{"compound": "cubic In3GaO6 (indium gallium oxide)", "space_group": "Ia-3, No. 206", "method": "GW (G0W0@HSE06)", "calculated band gap [eV]": 3.5}